Calculated properties

vdW-DF-cx run on TaMo5N6 (space group P-6m2, No. 187) finished: volume per atom = 10.2 A^3/atom